Calculated properties

GaAlNAs (112̄0) [P3m1, No. 156], d_slab = 3.6 Å by LDA (remark: doubtful: it includes the strain energy of another functional's geometry) → E_surf 0.3 J/m²